Computed values

Crystal; Case; Functional; Remark; Result
Pt(111) (clean) vs. a-HfO2 (6.7 OH nm⁻²); "initial uptake of MoO2Cl2 after the inhibitor 3-hexyne (100 Pa; a layer with a one-molecule gap in each cell wherever it stays), precursor supplied at 10 Pa"; transition-state theory on r2SCAN+rVV10 (no better than guessing on published processes); "this method missed its lab check on sticking probabilities; first steps on ideal surfaces, not a film's selectivity; one patch of a glass that a learned potential made; the limits are for a further step that takes 1 s or no time; this approach missed its lab check on selectivity; uptake on Pt(111) is rough"; "minimum log10 ratio of the uptake rate on Pt(111) to that on HfO2 at 250 °C -2.7; minimum log10 ratio of the uptake rate on Pt(111) to that on HfO2 at 400 °C -5.9; minimum log10 ratio of the uptake rate on Pt(111) to that on HfO2 at 550 °C -7.9; upper bound of log_10(r_Pt(111)/r_HfO2), r = uptake rate, at 250 °C 0.0; upper bound of log_10(r_Pt(111)/r_HfO2), r = uptake rate, at 400 °C 0.0; upper bound of log_10(r_Pt(111)/r_HfO2), r = uptake rate, at 550 °C 0.0"
a-WO3 with 4.1 OH/nm² (W native oxide model); "reaction [C4H9S]* + MoO2Cl2 → Cl* + [C4H9S]MoO2Cl at a full inhibitor layer of butanethiol (bound by BuSH + OH* → C4H9S* + H2O; 4.1 per nm²), cell footprint 1.46 nm², gas pressure set to 10 Pa"; transition-state theory on HSE06-D3(BJ)//r2SCAN+rVV10; "not checked against measurements; one patch of a glass that a learned potential made; the separated products may be too high; with estimated vibrations"; log10 of the first-order rate constant for desorption of the gaseous product in s⁻¹ at 400 °C 11.7